Computed values

Within one-shot HSE06 on r2SCAN+rVV10 orbitals and geometries, a free-standing (111) slab of monoclinic (P21/c) Hf0.5Zr0.5O2 with 5 cation layers (Hf and Zr ordered in alternating planes, 2 × (O → NH) per face per 49 Å² surface cell) (remark: this method missed its lab check; sensitive to the arrangement of H; the k-mesh can miss a band edge) is found to have a depth of the bulk valence band maximum below the average of the two surface vacuum levels of 7.04 eV. Within one-shot HSE06 on r2SCAN+rVV10 orbitals and geometries, a free-standing (001) slab of tetragonal (P42/nmc) ZrO2 with 6 cation layers (indexed with a = 3.6 Å, b = 3.6 Å, c = 5.2 Å, O adatoms in a peroxo configuration, 2 per 26 Å² cell on each face) (remark: not checked against measurements; the k-mesh can miss a band edge) is found to have an ionization energy averaged over both surfaces of 7.55 eV, an Eea averaged over the two sides of 3.16 eV and a computed electronic band gap (counting any surface states) of 4.40 eV. Within one-shot HSE06 on r2SCAN+rVV10 orbitals and geometries, an isolated slab with 4 metal-atom layers built from bulk ferroelectric Pca21 HfO2 in the (100) orientation (polar along c, each face carrying 2 × 2 F in place of 2 O per 25 Å²) (remark: not checked against measurements; the k-mesh can miss a band edge) is found to have an ionization energy averaged over both surfaces of 10.44 eV, an Eea averaged over the two sides of 3.97 eV and a computed electronic band gap (counting any surface states) of 6.47 eV.